Computed values

- Hf1.25Sc3.75Ge4 (#62), randomly mixed alloy: r2SCAN average volume per atom 19.5 Å3/atom
- Mo2InBi3O12(010) (#15), top layer 4 O, then 2 Mo, Bi, 4 O (out of 6 O), 2 O (out of 6 O), 2 Bi, In and 2 O: r2SCAN calculated surface band gap 2.81 eV
- MgLi2Br4 (#65), V_Br center, 4g site at (0.26, 0, 0): DD-RSH-CAM (remark: further charges may be stable) (+/−) CTL above the VBM 5.57 eV, (+/−) CTL below the CBM 1.89 eV
- Ga2Ag2Te3S(110) (#5), top layer Ag, then Te, from the bulk band edges: r2SCAN+rVV10 E_vac − E_VBM 5.08 eV
- pyrochlore lutetium stannate, V_Lu (q = 0) center, at the Lu-rich extreme: r2SCAN E_form 13.69 eV
- C14H28CoN2O12(100) (#2), top layer H, then C, from the bulk band edges: r2SCAN+U+rVV10 E_vac − E_VBM 5.51 eV
- PrNi4B (P6/mmm), (0001) surface, ending in PrNi2 over 3 Ni and, on the other side, ending in 3 Ni over PrB2: r2SCAN average surface energy of the two slab faces 1.80 J m-2, mean surface stress (f_xx + f_yy)/2 (tension positive) 1.3 N/m
- YBi(PO4)2 (I-4m2), interstitial Bi: r2SCAN with HSE06 band edges (remark: further charges may be stable) unpaired-spin count for q = -3 0.00
- In2Sc4O9 (#165), Mg_In center: HSE06 (remark: further charges may be stable) (0/−) CTL above the VBM 0.62 eV, (0/−) CTL below the CBM 4.80 eV
- TiHf3O8(10-2) (#2), top layer 5 O, then Hf2O: r2SCAN surface energy per unit area 1.61 J m-2
- PNF2(100) (#36), top layer F, then PN, from the bulk band edges: r2SCAN+rVV10 E_vac − E_VBM 7.81 eV
- IrRu7O16(011) (#71), top layer half a plane of RuO2, then O, Ru, O, RuO2, O, Ru, O and IrO2: r2SCAN surface relaxation Δz of the outer O atoms (relative to the slab center, outward positive) 0.27 Å, surface relaxation Δz of the outer Ru atoms (relative to the slab center, outward positive) -0.22 Å